Within r²SCAN+U, LaMoO4 in C2/c is found to have an effective mass of holes at 3° to the a-axis of 17 m_e and a hole effective mass along b of 23 m_e.